Relaxed structures from a DFT study of the reaction Ga-N-H* + Ti(NMe2)4 → Ga-N-Ti(NMe2)3* + HNMe2 (next cycle's ligand exchange; following N-H* + GaMe3 → N-GaMe2* + CH4 and then N-GaMe2* + NH3 → N-GaMe(NH2)* + CH4 and then N-GaMe(NH2)* + NH3 → N-Ga(NH2)2* + CH4; the grafted Ga is bonded to one N and one NH2 of the surface) on β-Si3N4(0001) with 6.0 NH2 and 6.0 NH per nm²

They can include metastable forms, forms that only their symmetry keeps from distorting, and reference structures, such as a clean host or a free molecule. Many lattices were held, and may come from another functional. Learned potentials proposed many of the starting structures, and made any amorphous part.

A slab (8 C, 1 Ga, 72 H, 75 N, 45 Si and 1 Ti atoms), relaxed in r2SCAN+rVV10 with the first 60 atoms held:
202
Lattice="13.1581 0 0 -6.5791 11.3953 0 0 0 30" pbc="T T F"
H 10.907 0.976 6
H 6.859 1.361 6
H 1.971 1.461 6
H 4.328 4.775 6
H 0.28 5.159 6
H 8.55 5.26 6
H -2.251 8.573 6
H 6.859 8.958 6
H 1.971 9.058 6
H 4.546 1.866 6.36
H -0.657 2.727 6.36
H 9.268 3.005 6.359
H -2.033 5.664 6.36
H 5.922 6.525 6.36
H 2.69 6.803 6.359
H 4.546 9.463 6.36
H -0.657 10.323 6.36
H -3.89 10.602 6.359
N 8.772 0 7.197
Si 10.487 0.212 7.197
Si 7.731 1.378 7.197
Si 1.52 2.207 7.197
N -0.203 2.392 7.197
N 4.609 2.426 7.197
N 8.752 2.779 7.197
N 2.193 3.798 7.197
Si 3.908 4.011 7.197
Si 1.152 5.177 7.197
Si 8.099 6.006 7.197
N -1.97 6.225 7.197
N 6.376 6.19 7.197
N 2.173 6.577 7.197
N -4.386 7.597 7.197
Si -2.672 7.809 7.197
Si 7.731 8.975 7.197
Si 1.52 9.804 7.197
N -0.203 9.989 7.197
N 4.609 10.023 7.197
N -4.406 10.375 7.197
N 4.386 0 8.649
N 10.985 1.02 8.649
N 1.97 1.372 8.649
N 6.782 1.406 8.649
Si 5.059 1.591 8.649
Si -1.152 2.42 8.649
Si 9.251 3.586 8.649
N -2.193 3.798 8.649
N 4.406 4.818 8.649
N 0.203 5.205 8.649
N 8.549 5.171 8.649
Si -1.52 5.39 8.649
Si 5.427 6.218 8.649
Si 2.672 7.384 8.649
N 4.386 7.597 8.649
N -2.173 8.617 8.649
N 1.97 8.969 8.649
N 6.782 9.003 8.649
Si 5.059 9.188 8.649
Si -1.152 10.017 8.649
Si -3.908 11.183 8.649
Si 10.501 0.191 10.1
Si 7.745 1.39 10.096
Si 1.504 2.21 10.099
N -0.219 2.395 10.093
N 4.619 2.417 10.088
N 8.76 2.793 10.091
N 2.193 3.8 10.127
Si 3.914 4 10.1
Si 1.157 5.187 10.101
Si 8.084 6.014 10.1
N -1.964 6.211 10.093
N 6.356 6.194 10.103
N 2.183 6.59 10.096
N 8.767 7.603 10.124
Si -2.67 7.797 10.1
Si 7.725 8.991 10.118
Si 1.508 9.807 10.09
N -0.213 9.982 10.091
N 4.619 9.999 10.118
N -4.403 10.388 10.087
N 2.197 11.393 10.126
N 10.989 1.002 11.546
N 1.959 1.377 11.546
N 6.8 1.419 11.545
Si 5.084 1.57 11.531
Si 9.241 3.613 11.548
N 8.533 5.185 11.549
N 1.952 8.973 11.549
Si -1.164 9.991 11.547
Si -3.897 11.204 11.533
Si -1.167 2.407 11.553
N 10.962 3.799 11.647
N 4.407 4.799 11.563
N 0.215 5.221 11.555
Si -1.508 5.387 11.556
Si 5.419 6.209 11.571
Si 2.675 7.398 11.551
N -2.158 8.587 11.553
N 6.8 9.03 11.593
Si 5.076 9.21 11.625
N -2.179 11.386 11.609
N 4.387 7.601 11.679
N -0.153 2.421 12.929
N 4.557 2.409 12.911
N 8.729 2.757 12.932
N -2.005 6.251 12.944
N 2.179 6.516 12.944
N -0.162 10.017 12.94
N -4.356 10.342 12.914
Si 10.489 0.232 13.018
Si 7.715 1.389 13.013
Si 1.538 2.194 13.014
Si 3.9 3.973 12.998
Si 1.141 5.145 13.015
Si 8.118 6.012 13.019
N 6.421 6.196 12.954
Si -2.683 7.82 13.02
Si 1.528 9.858 12.965
N 4.543 10.041 13.027
N -4.384 7.593 13.141
Si 7.774 8.995 13.053
N 8.772 0.027 13.17
N 2.194 3.789 13.169
H 4.148 1.778 13.6
H 9.504 2.709 13.593
H -0.473 3.123 13.598
H -2.44 5.62 13.621
H 2.955 6.422 13.598
H -3.609 10.314 13.607
H -0.507 10.705 13.612
H 6.008 6.685 13.751
H 1.788 7.974 14.3
N 10.865 1.228 14.374
N 6.726 1.296 14.423
N 2.103 1.373 14.424
N 0.144 5.073 14.422
N 8.693 5.197 14.431
N -2.269 8.725 14.424
N 2.058 8.957 14.388
N 4.388 4.749 14.463
H -0.547 5.801 14.545
H 1.836 0.407 14.556
H 11.798 1.553 14.571
H 6.047 2.026 14.587
H 8.376 4.252 14.594
H 5.387 4.821 14.616
H -1.301 8.904 14.642
Ga 4.057 9.086 14.624
N 7.06 9.186 14.595
H 6.533 10.047 14.689
H 4.392 6.591 14.974
H 6.525 8.418 15.006
H 10.227 1.308 15.152
H -2.826 8.545 15.248
H 7.205 1.027 15.272
H 2.016 1.9 15.284
H 3.937 4.354 15.281
H 0.635 4.875 15.284
H 8.664 5.753 15.276
N 4.753 7.486 15.3
H 1.743 9.315 15.311
H 4.312 11.135 15.938
H -0.228 10.164 16.025
H 0.403 7.695 16.181
N 4.242 10.163 16.22
H 4.577 7.529 16.306
H 5.178 9.921 16.538
C 0.19 10.179 17.047
H 1.886 7.288 17.062
C 0.987 7.913 17.093
N 1.347 9.316 17.176
H 0.459 11.215 17.274
H 10.819 2.091 17.404
H 11.79 0.62 17.623
H -0.63 9.891 17.725
H 0.37 7.584 17.946
H 6.295 7.951 17.882
C 10.992 1.221 18.066
Ti 2.975 9.901 18.117
H 6.083 9.688 18.172
N 9.789 0.452 18.288
H 8.517 2.143 18.361
N 4.34 8.534 18.508
C 5.777 8.694 18.515
H 4.381 6.427 18.709
C 8.818 1.277 18.979
H 11.383 1.634 19.013
H 7.922 0.705 19.226
C 3.975 7.323 19.213
H 2.89 7.213 19.27
H 6.184 8.583 19.535
H 0.185 9.048 19.486
H 9.223 1.688 19.919
N 2.129 9.728 19.874
H 4.367 7.311 20.245
C 0.824 9.33 20.322
H 3.958 10.39 20.677
H 0.312 10.14 20.875
H 0.87 8.47 21.015
C 2.961 10.078 21.005
H 2.527 10.908 21.588
H 3.085 9.23 21.7

A slab (8 C, 1 Ga, 72 H, 75 N, 45 Si and 1 Ti atoms), relaxed in r2SCAN+rVV10 with the first 60 atoms held:
202
Lattice="13.1581 0 0 -6.5791 11.3953 0 0 0 30" pbc="T T F"
H 10.907 0.976 6
H 6.859 1.361 6
H 1.971 1.461 6
H 4.328 4.775 6
H 0.28 5.159 6
H 8.55 5.26 6
H -2.251 8.573 6
H 6.859 8.958 6
H 1.971 9.058 6
H 4.546 1.866 6.36
H -0.657 2.727 6.36
H 9.268 3.005 6.359
H -2.033 5.664 6.36
H 5.922 6.525 6.36
H 2.69 6.803 6.359
H 4.546 9.463 6.36
H -0.657 10.323 6.36
H -3.89 10.602 6.359
N 8.772 0 7.197
Si 10.487 0.212 7.197
Si 7.731 1.378 7.197
Si 1.52 2.207 7.197
N -0.203 2.392 7.197
N 4.609 2.426 7.197
N 8.752 2.779 7.197
N 2.193 3.798 7.197
Si 3.908 4.011 7.197
Si 1.152 5.177 7.197
Si 8.099 6.006 7.197
N -1.97 6.225 7.197
N 6.376 6.19 7.197
N 2.173 6.577 7.197
N -4.386 7.597 7.197
Si -2.672 7.809 7.197
Si 7.731 8.975 7.197
Si 1.52 9.804 7.197
N -0.203 9.989 7.197
N 4.609 10.023 7.197
N -4.406 10.375 7.197
N 4.386 0 8.649
N 10.985 1.02 8.649
N 1.97 1.372 8.649
N 6.782 1.406 8.649
Si 5.059 1.591 8.649
Si -1.152 2.42 8.649
Si 9.251 3.586 8.649
N -2.193 3.798 8.649
N 4.406 4.818 8.649
N 0.203 5.205 8.649
N 8.549 5.171 8.649
Si -1.52 5.39 8.649
Si 5.427 6.218 8.649
Si 2.672 7.384 8.649
N 4.386 7.597 8.649
N -2.173 8.617 8.649
N 1.97 8.969 8.649
N 6.782 9.003 8.649
Si 5.059 9.188 8.649
Si -1.152 10.017 8.649
Si -3.908 11.183 8.649
Si 10.502 0.191 10.101
Si 7.746 1.392 10.096
Si 1.505 2.212 10.097
N -0.217 2.397 10.091
N 4.619 2.418 10.088
N 8.761 2.795 10.094
N 2.194 3.802 10.128
Si 3.914 4.001 10.1
Si 1.157 5.188 10.1
Si 8.085 6.011 10.101
N -1.965 6.212 10.092
N 6.357 6.192 10.1
N 2.183 6.588 10.094
N 8.765 7.603 10.128
Si -2.672 7.797 10.1
Si 7.723 8.992 10.121
Si 1.509 9.808 10.087
N -0.213 9.984 10.09
N 4.618 9.997 10.122
N -4.403 10.39 10.088
N 2.196 11.393 10.124
N 10.993 1.004 11.543
N 1.961 1.382 11.546
N 6.801 1.424 11.547
Si 5.085 1.578 11.535
Si -1.165 2.41 11.55
Si 2.676 7.394 11.549
N 1.952 8.967 11.544
Si -1.166 9.996 11.544
Si -3.894 11.21 11.53
Si 9.244 3.609 11.557
N -2.193 3.8 11.646
N 4.407 4.799 11.562
N 0.215 5.225 11.553
N 8.533 5.181 11.552
Si -1.509 5.388 11.554
Si 5.42 6.208 11.567
N -2.159 8.592 11.551
N 6.798 9.037 11.598
Si 5.07 9.205 11.634
N -2.177 11.393 11.61
N 4.386 7.596 11.673
N -0.151 2.424 12.925
N 4.558 2.417 12.919
N 8.746 2.747 12.943
N 6.425 6.209 12.947
N -2.013 6.254 12.938
N 2.172 6.524 12.948
Si 1.527 9.859 12.947
N -0.164 10.02 12.936
N -4.346 10.347 12.911
Si 10.496 0.233 13.014
Si 7.725 1.385 13.01
Si 1.538 2.198 13.014
Si 3.897 3.982 13.002
Si 1.135 5.149 13.016
Si 8.12 6.017 13.016
Si -2.683 7.825 13.019
N 4.527 10.031 13.035
N 8.774 0.02 13.15
N -4.385 7.6 13.147
Si 7.777 9.007 13.054
N 2.192 3.794 13.181
H 4.136 1.783 13.599
H 9.522 2.657 13.607
H -0.488 3.109 13.605
H -2.453 5.624 13.611
H 2.959 6.412 13.585
H -3.597 10.318 13.6
H -0.495 10.72 13.603
H 6.015 6.733 13.726
H 1.74 7.977 14.327
N 10.871 1.221 14.379
N 6.728 1.277 14.421
N 2.105 1.366 14.417
N 4.388 4.799 14.437
N 0.124 5.086 14.409
N 8.697 5.201 14.423
N -2.265 8.727 14.424
N 2.02 8.959 14.407
H 1.837 0.399 14.542
H 11.846 1.455 14.51
H -0.578 5.804 14.52
H 6.047 2.012 14.557
H 8.418 4.241 14.572
H 5.386 4.923 14.565
H -1.302 8.933 14.634
N 7.079 9.217 14.604
Ga 4.045 9.18 14.685
H 6.573 10.092 14.69
H 4.38 6.671 14.864
H 6.488 8.466 14.966
H 10.47 0.829 15.229
N 4.779 7.541 15.213
H -2.826 8.553 15.247
H 1.6 9.383 15.232
H 7.255 1.103 15.269
H 2.036 1.887 15.281
H 3.944 4.501 15.297
H 0.576 4.854 15.282
H 8.652 5.749 15.272
H 2.16 3.782 16.152
H 2.225 6.313 16.195
H 4.793 7.444 16.226
N 3.965 10.335 16.203
H 4.852 10.791 16.402
H 5.686 3.67 16.552
H 7.205 7.041 16.729
H 5.389 1.981 16.988
H 3.777 9.771 17.03
C 2.327 3.808 17.245
H 7.279 5.337 17.225
H 6.994 2.706 17.254
C 5.91 2.901 17.304
C 2.332 6.205 17.287
H 2.884 2.909 17.524
N 3.044 4.998 17.646
C 7.13 6.357 17.59
H 1.332 3.753 17.719
H 1.318 6.214 17.723
H 2.862 7.092 17.65
H 5.669 8.575 17.951
N 5.848 6.484 18.254
H 7.963 6.594 18.274
N 5.495 3.33 18.622
Ti 4.653 5.035 18.702
C 5.646 7.825 18.761
H 4.682 7.907 19.274
H 5.251 1.395 19.429
H 6.433 8.11 19.48
C 5.764 2.346 19.643
H 6.84 2.124 19.715
H 1.982 5.1 20.245
N 4.046 5.322 20.482
H 5.42 2.707 20.615
C 2.709 5.334 21.025
H 6.053 5.634 21.02
C 5.055 5.637 21.472
H 2.454 6.317 21.453
H 2.597 4.594 21.833
H 4.892 6.631 21.919
H 5.058 4.904 22.294

A slab (1 Ga, 48 H, 71 N and 45 Si atoms), relaxed in r2SCAN+rVV10 with the first 60 atoms held:
165
Lattice="13.1581 0 0 -6.5791 11.3953 0 0 0 30" pbc="T T F"
H 10.907 0.976 6
H 6.859 1.361 6
H 1.971 1.461 6
H 4.328 4.775 6
H 0.28 5.159 6
H 8.55 5.26 6
H -2.251 8.573 6
H 6.859 8.958 6
H 1.971 9.058 6
H 4.546 1.866 6.36
H -0.657 2.727 6.36
H 9.268 3.005 6.359
H -2.033 5.664 6.36
H 5.922 6.525 6.36
H 2.69 6.803 6.359
H 4.546 9.463 6.36
H -0.657 10.323 6.36
H -3.89 10.602 6.359
N 8.772 0 7.197
Si 10.487 0.212 7.197
Si 7.731 1.378 7.197
Si 1.52 2.207 7.197
N -0.203 2.392 7.197
N 4.609 2.426 7.197
N 8.752 2.779 7.197
N 2.193 3.798 7.197
Si 3.908 4.011 7.197
Si 1.152 5.177 7.197
Si 8.099 6.006 7.197
N -1.97 6.225 7.197
N 6.376 6.19 7.197
N 2.173 6.577 7.197
N -4.386 7.597 7.197
Si -2.672 7.809 7.197
Si 7.731 8.975 7.197
Si 1.52 9.804 7.197
N -0.203 9.989 7.197
N 4.609 10.023 7.197
N -4.406 10.375 7.197
N 4.386 0 8.649
N 10.985 1.02 8.649
N 1.97 1.372 8.649
N 6.782 1.406 8.649
Si 5.059 1.591 8.649
Si -1.152 2.42 8.649
Si 9.251 3.586 8.649
N -2.193 3.798 8.649
N 4.406 4.818 8.649
N 0.203 5.205 8.649
N 8.549 5.171 8.649
Si -1.52 5.39 8.649
Si 5.427 6.218 8.649
Si 2.672 7.384 8.649
N 4.386 7.597 8.649
N -2.173 8.617 8.649
N 1.97 8.969 8.649
N 6.782 9.003 8.649
Si 5.059 9.188 8.649
Si -1.152 10.017 8.649
Si -3.908 11.183 8.649
N 8.775 0 10.119
Si 10.5 0.194 10.1
Si 7.745 1.392 10.097
Si 1.505 2.21 10.099
N -0.217 2.399 10.09
N 4.616 2.413 10.088
N 8.758 2.799 10.095
N 2.193 3.8 10.131
Si 3.914 3.998 10.1
Si 1.158 5.188 10.102
Si 8.084 6.009 10.103
N -1.964 6.212 10.094
N 6.358 6.193 10.099
N 2.184 6.588 10.096
N 8.768 7.602 10.135
Si -2.668 7.797 10.102
Si 7.727 8.99 10.11
Si 1.51 9.808 10.091
N -0.214 9.98 10.092
N 4.617 10.001 10.114
N -4.402 10.388 10.09
N 10.991 1.008 11.54
N 1.957 1.376 11.549
N 6.799 1.419 11.545
Si 5.083 1.569 11.533
Si -1.166 2.41 11.549
N 1.96 8.972 11.545
Si -3.898 11.203 11.538
Si 9.242 3.609 11.559
N -2.195 3.802 11.644
N 4.414 4.795 11.559
N 0.217 5.228 11.558
N 8.526 5.184 11.561
Si -1.506 5.387 11.556
Si 5.414 6.209 11.561
Si 2.674 7.398 11.552
N -2.163 8.59 11.56
N 6.792 9.027 11.579
Si 5.061 9.207 11.62
Si -1.157 9.992 11.552
N -2.18 11.382 11.62
N 4.386 7.597 11.662
N -0.149 2.436 12.922
N 4.551 2.408 12.908
N 8.743 2.749 12.944
N -2.024 6.246 12.942
N 6.415 6.219 12.947
N 2.174 6.533 12.947
N -0.149 10.012 12.94
N -4.366 10.332 12.923
Si 10.5 0.227 13.013
Si 7.726 1.38 13.009
Si 1.54 2.21 13.011
Si 3.906 3.979 13
Si 1.146 5.16 13.02
Si 8.109 6.012 13.028
Si -2.684 7.819 13.023
Si 7.752 8.986 13.017
Si 1.549 9.849 12.968
N 4.552 10.036 13.02
N 8.78 0.023 13.139
N 2.2 3.801 13.175
N 8.765 7.601 13.189
H 4.142 1.78 13.599
H 9.525 2.64 13.6
H -0.485 3.12 13.602
H -2.453 5.61 13.616
H 2.927 6.482 13.628
H -3.6 10.271 13.595
H -0.473 10.722 13.602
H 5.996 6.765 13.7
N 10.87 1.23 14.369
N 6.726 1.271 14.416
N 2.103 1.381 14.418
N 4.427 4.754 14.448
N 0.142 5.086 14.421
N 8.671 5.187 14.433
N -2.243 8.732 14.422
N 2.099 9.021 14.429
H 1.853 0.408 14.524
H 11.845 1.473 14.491
H -0.542 5.822 14.538
H 1.805 8.05 14.5
H -1.265 8.957 14.544
N 6.829 9.104 14.491
H 6.043 2.004 14.558
H 8.423 4.215 14.557
H 5.428 4.822 14.582
Ga 4.219 9.135 14.701
H 6.607 10.063 14.735
H 4.282 6.588 14.993
H 10.49 0.826 15.223
H 7.242 1.081 15.266
H 2.004 1.893 15.285
H 3.972 4.413 15.286
H 0.63 4.893 15.285
H 8.646 5.707 15.299
H -2.665 8.418 15.286
H 7.294 8.67 15.28
H 1.802 9.527 15.261
N 4.331 7.46 15.516
H 5.184 7.406 16.064
N 4.2 10.335 16.186
H 5.022 10.919 16.305
H 4.143 9.765 17.027

A slab (6 C, 1 Ga, 65 H, 74 N, 45 Si and 1 Ti atoms), relaxed in r2SCAN+rVV10 with the first 60 atoms held:
192
Lattice="13.1581 0 0 -6.5791 11.3953 0 0 0 30" pbc="T T F"
H 10.907 0.976 6
H 6.859 1.361 6
H 1.971 1.461 6
H 4.328 4.775 6
H 0.28 5.159 6
H 8.55 5.26 6
H -2.251 8.573 6
H 6.859 8.958 6
H 1.971 9.058 6
H 4.546 1.866 6.36
H -0.657 2.727 6.36
H 9.268 3.005 6.359
H -2.033 5.664 6.36
H 5.922 6.525 6.36
H 2.69 6.803 6.359
H 4.546 9.463 6.36
H -0.657 10.323 6.36
H -3.89 10.602 6.359
N 8.772 0 7.197
Si 10.487 0.212 7.197
Si 7.731 1.378 7.197
Si 1.52 2.207 7.197
N -0.203 2.392 7.197
N 4.609 2.426 7.197
N 8.752 2.779 7.197
N 2.193 3.798 7.197
Si 3.908 4.011 7.197
Si 1.152 5.177 7.197
Si 8.099 6.006 7.197
N -1.97 6.225 7.197
N 6.376 6.19 7.197
N 2.173 6.577 7.197
N -4.386 7.597 7.197
Si -2.672 7.809 7.197
Si 7.731 8.975 7.197
Si 1.52 9.804 7.197
N -0.203 9.989 7.197
N 4.609 10.023 7.197
N -4.406 10.375 7.197
N 4.386 0 8.649
N 10.985 1.02 8.649
N 1.97 1.372 8.649
N 6.782 1.406 8.649
Si 5.059 1.591 8.649
Si -1.152 2.42 8.649
Si 9.251 3.586 8.649
N -2.193 3.798 8.649
N 4.406 4.818 8.649
N 0.203 5.205 8.649
N 8.549 5.171 8.649
Si -1.52 5.39 8.649
Si 5.427 6.218 8.649
Si 2.672 7.384 8.649
N 4.386 7.597 8.649
N -2.173 8.617 8.649
N 1.97 8.969 8.649
N 6.782 9.003 8.649
Si 5.059 9.188 8.649
Si -1.152 10.017 8.649
Si -3.908 11.183 8.649
Si 10.502 0.19 10.1
Si 7.746 1.393 10.097
Si 1.505 2.211 10.097
N -0.217 2.397 10.09
N 4.62 2.417 10.088
N 8.762 2.795 10.095
N 2.193 3.801 10.127
Si 3.914 4 10.099
Si 1.157 5.188 10.1
Si 8.085 6.011 10.102
N -1.965 6.212 10.093
N 6.357 6.193 10.101
N 2.183 6.588 10.094
N 8.765 7.602 10.128
Si -2.672 7.798 10.1
Si 7.723 8.991 10.12
Si 1.508 9.808 10.087
N -0.214 9.984 10.09
N 4.618 9.997 10.121
N -4.404 10.389 10.088
N 2.197 11.394 10.126
N 10.996 1.001 11.544
N 1.959 1.38 11.546
N 6.803 1.424 11.548
Si 5.087 1.575 11.533
Si -1.165 2.411 11.548
Si 2.675 7.396 11.546
N 1.951 8.969 11.542
Si -1.166 9.995 11.544
Si -3.896 11.207 11.531
Si 9.243 3.609 11.559
N -2.194 3.801 11.644
N 4.41 4.798 11.561
N 0.215 5.227 11.555
N 8.53 5.181 11.556
Si -1.509 5.389 11.556
Si 5.42 6.209 11.566
N -2.16 8.59 11.552
N 6.798 9.035 11.597
Si 5.071 9.202 11.632
N -2.179 11.391 11.608
N 4.386 7.595 11.669
N -0.148 2.44 12.919
N 4.554 2.413 12.914
N 8.749 2.745 12.946
N -2.012 6.252 12.942
N 2.18 6.521 12.943
N -0.164 10.021 12.934
N -4.352 10.347 12.913
Si 10.499 0.225 13.014
Si 7.725 1.384 13.014
Si 1.54 2.202 13.01
Si 3.901 3.98 12.997
Si 1.142 5.152 13.015
Si 8.116 6.016 13.022
N 6.419 6.206 12.951
Si -2.686 7.822 13.019
Si 1.526 9.857 12.951
N 4.521 10.02 13.034
N -4.387 7.6 13.15
Si 7.772 9.005 13.056
N 8.776 0.019 13.159
N 2.197 3.796 13.173
H 4.136 1.78 13.596
H 9.522 2.657 13.613
H -0.479 3.13 13.596
H -2.449 5.622 13.618
H 2.958 6.426 13.593
H -3.606 10.32 13.607
H -0.496 10.721 13.602
H 6.007 6.715 13.736
H 1.74 7.974 14.311
N 10.911 1.212 14.371
N 6.714 1.275 14.41
N 2.097 1.378 14.422
H 11.89 1.466 14.421
N 0.148 5.09 14.422
N 8.685 5.201 14.434
N -2.255 8.728 14.419
N 2.013 8.957 14.397
N 4.391 4.772 14.457
H -0.553 5.809 14.542
H 1.825 0.412 14.552
H 6.033 2.008 14.557
H 8.409 4.238 14.573
H 5.393 4.853 14.592
H -1.282 8.92 14.602
N 7.058 9.215 14.599
Ga 4.01 9.148 14.671
H 6.525 10.076 14.663
H 4.382 6.641 14.965
H 6.498 8.456 14.993
H 10.63 0.74 15.229
H 7.205 1.046 15.265
H 2.003 1.905 15.28
H 3.961 4.356 15.276
H 0.628 4.879 15.287
H 8.617 5.743 15.286
N 4.754 7.535 15.284
H -2.782 8.527 15.259
H 1.607 9.364 15.256
N 3.995 10.262 16.23
H 4.677 7.541 16.298
H 9.077 1.5 16.427
H 0.212 7.874 16.402
H -0.777 10.209 16.376
H 4.918 10.645 16.45
H 1.783 7.64 17.19
C 0.843 8.2 17.248
N 1.091 9.63 17.212
H 6.633 0.059 17.326
C -0.149 10.382 17.265
C 9 1.818 17.471
H 8.014 2.298 17.604
H 9.763 2.597 17.63
Ti 2.849 10.308 17.723
H -0.753 10.106 18.146
H 0.32 7.897 18.17
N 9.168 0.699 18.373
H 5.495 8.827 18.391
N 3.555 9.183 19.094
H 4.738 7.434 19.195
C 4.839 8.533 19.213
C 9.096 1.11 19.756
H 8.113 1.549 19.995
H 9.856 1.873 19.991
H 1.681 9.322 20.04
H 2.484 7.753 20.231
C 2.656 8.84 20.175
H 5.336 8.794 20.16
H 9.26 0.26 20.423
H 3.053 9.16 21.153

A slab (6 C, 1 Ga, 65 H, 74 N, 45 Si and 1 Ti atoms), relaxed in r2SCAN+rVV10 with the first 60 atoms held:
192
Lattice="13.1581 0 0 -6.5791 11.3953 0 0 0 30" pbc="T T F"
H 10.907 0.976 6
H 6.859 1.361 6
H 1.971 1.461 6
H 4.328 4.775 6
H 0.28 5.159 6
H 8.55 5.26 6
H -2.251 8.573 6
H 6.859 8.958 6
H 1.971 9.058 6
H 4.546 1.866 6.36
H -0.657 2.727 6.36
H 9.268 3.005 6.359
H -2.033 5.664 6.36
H 5.922 6.525 6.36
H 2.69 6.803 6.359
H 4.546 9.463 6.36
H -0.657 10.323 6.36
H -3.89 10.602 6.359
N 8.772 0 7.197
Si 10.487 0.212 7.197
Si 7.731 1.378 7.197
Si 1.52 2.207 7.197
N -0.203 2.392 7.197
N 4.609 2.426 7.197
N 8.752 2.779 7.197
N 2.193 3.798 7.197
Si 3.908 4.011 7.197
Si 1.152 5.177 7.197
Si 8.099 6.006 7.197
N -1.97 6.225 7.197
N 6.376 6.19 7.197
N 2.173 6.577 7.197
N -4.386 7.597 7.197
Si -2.672 7.809 7.197
Si 7.731 8.975 7.197
Si 1.52 9.804 7.197
N -0.203 9.989 7.197
N 4.609 10.023 7.197
N -4.406 10.375 7.197
N 4.386 0 8.649
N 10.985 1.02 8.649
N 1.97 1.372 8.649
N 6.782 1.406 8.649
Si 5.059 1.591 8.649
Si -1.152 2.42 8.649
Si 9.251 3.586 8.649
N -2.193 3.798 8.649
N 4.406 4.818 8.649
N 0.203 5.205 8.649
N 8.549 5.171 8.649
Si -1.52 5.39 8.649
Si 5.427 6.218 8.649
Si 2.672 7.384 8.649
N 4.386 7.597 8.649
N -2.173 8.617 8.649
N 1.97 8.969 8.649
N 6.782 9.003 8.649
Si 5.059 9.188 8.649
Si -1.152 10.017 8.649
Si -3.908 11.183 8.649
Si 10.503 0.189 10.1
Si 7.746 1.392 10.099
Si 1.506 2.212 10.096
N -0.216 2.399 10.088
N 4.622 2.418 10.09
N 8.762 2.795 10.096
N 2.194 3.802 10.129
Si 3.915 4 10.1
Si 1.157 5.188 10.1
Si 8.086 6.01 10.102
N -1.966 6.212 10.092
N 6.358 6.192 10.1
N 2.184 6.587 10.093
N 8.765 7.603 10.129
Si -2.672 7.798 10.099
Si 7.722 8.992 10.121
Si 1.508 9.808 10.088
N -0.214 9.986 10.09
N 4.617 9.995 10.122
N -4.404 10.389 10.088
N 2.197 11.394 10.127
N 10.999 1.001 11.542
N 1.962 1.383 11.544
Si 5.09 1.578 11.537
Si -1.165 2.412 11.545
Si 2.677 7.395 11.544
N -2.16 8.593 11.549
N 1.948 8.965 11.542
Si -1.166 9.998 11.544
Si -3.895 11.209 11.53
N 4.401 -0.001 11.609
N 6.806 1.425 11.554
Si 9.243 3.608 11.56
N -2.194 3.802 11.645
N 4.412 4.797 11.561
N 0.216 5.229 11.555
N 8.528 5.18 11.557
Si -1.508 5.39 11.556
Si 5.421 6.208 11.565
N 6.796 9.037 11.598
Si 5.068 9.2 11.635
N 4.386 7.593 11.667
N 4.563 2.417 12.922
N -0.142 2.451 12.912
N 8.755 2.74 12.949
N -2.012 6.255 12.941
N 2.187 6.517 12.941
N -0.165 10.028 12.933
N -4.351 10.35 12.911
Si 10.504 0.221 13.01
Si 7.728 1.379 13.023
Si 1.543 2.204 13.008
Si 3.905 3.983 13
Si 1.145 5.151 13.013
Si 8.116 6.02 13.021
N 6.418 6.208 12.953
Si -2.688 7.826 13.015
Si 1.525 9.855 12.952
N 4.514 10.011 13.038
N -4.389 7.602 13.149
Si 7.772 9.009 13.056
N 8.781 0.015 13.161
N 2.201 3.796 13.175
H 4.144 1.783 13.604
H 9.533 2.651 13.609
H -0.474 3.139 13.59
H -2.451 5.626 13.616
H 2.975 6.405 13.579
H -3.604 10.32 13.603
H -0.49 10.731 13.6
H 6.005 6.726 13.731
H 1.762 7.946 14.257
N 10.95 1.195 14.363
N 6.733 1.262 14.431
N 2.094 1.377 14.421
H 11.931 1.453 14.363
N 0.15 5.093 14.421
N 8.691 5.199 14.426
N -2.265 8.739 14.409
N 2.001 8.935 14.389
H 1.821 0.411 14.547
N 4.386 4.79 14.457
H -0.549 5.815 14.539
H 6.055 1.996 14.584
H 8.42 4.233 14.555
H 5.388 4.88 14.591
H -1.3 8.972 14.586
N 7.058 9.225 14.597
Ga 3.981 9.17 14.694
H 6.521 10.085 14.651
H 4.369 6.679 15.01
H 6.49 8.467 14.98
H 10.73 0.68 15.217
H -2.801 8.565 15.247
H 7.254 1.053 15.278
H 1.989 1.903 15.279
H 3.961 4.369 15.275
H 0.628 4.88 15.285
H 8.638 5.731 15.285
N 4.763 7.572 15.306
H 1.562 9.29 15.258
H 9.639 2.331 16.035
N 3.949 10.325 16.229
H 4.746 7.58 16.322
H 8.047 2.982 16.478
H -0.846 9.175 16.635
H 4.897 10.439 16.596
H 0.783 7.491 16.72
C 8.937 2.455 16.86
H -0.446 10.865 16.964
N 1.152 9.514 17.213
H 2.423 7.837 17.278
C -0.26 9.838 17.287
N 8.574 1.178 17.434
C 1.371 8.096 17.433
Ti 2.627 10.773 17.501
H 9.396 3.112 17.617
H 6.599 1.66 18.054
H -0.668 9.715 18.305
H 1.08 7.775 18.446
C 7.564 1.328 18.469
H 3.891 8.55 18.815
H 7.384 0.377 18.991
H 7.872 2.063 19.229
N 3.486 10.577 19.205
C 4.083 9.313 19.575
H 5.177 9.402 19.685
H 9.942 1.171 19.856
C 10.339 0.209 20.183
H 11.424 0.33 20.338
H 3.687 8.936 20.532
H 3.321 11.366 21.166
